Simulation summary

We ran r2SCAN+U on Cr₇TiO₁₂ in P1 and found that its formation energy from the elements is -2.46 eV per atom.